{"formula": "monoclinic ordered NbMo₂.₅W₂.₅", "sg": "P2/c, no. 13", "case": "+0.5% equibiaxial strain in (001)", "xc": "r2SCAN", "density of states N(E) averaged over approximately E_F ± 0.4 eV [states/eV per atom]": 0.462, "elastic strain energy [meV atom⁻¹]": 1.309, "mean in-plane stress σ_∥ (positive = tensile) [GPa]": 2.668}
{"formula": "tetragonal GaNi₉Sc₂", "sg": "P4/mmm, no. 123", "case": "+1.2% equibiaxial strain in (001)", "xc": "HSE06", "remark": "doubtful: the cell isn't fully relaxed", "magnetic moment [μ_B/atom]": 0.26}